Ruddlesden–Popper Li<sub>2</sub>SrNb<sub>2</sub>O<sub>7</sub> (#63) by r2SCAN meta-GGA => average Bader volume of Li 3.1 Å³, average Bader volume of Sr 15.4 Å³, average Bader volume of Nb 8.9 Å³, average Bader volume of O 14.5 Å³
ScMg<sub>2</sub>Ga (#123) by r2SCAN meta-GGA => average Bader volume of Sc 14.1 Å³, average Bader volume of Mg 11.1 Å³, average Bader volume of Ga 38.9 Å³
KPbP (#186) by r²SCAN+rVV10 => average Bader volume of K 22.6 Å³, average Bader volume of Pb 36.6 Å³, average Bader volume of P 32.5 Å³
Fr<sub>2</sub>MnTiS<sub>4</sub> (#70) by r²SCAN+rVV10 => average Bader volume of Fr 43.5 Å³, average Bader volume of Mn 13.5 Å³, average Bader volume of Ti 10.1 Å³, average Bader volume of S 36.2 Å³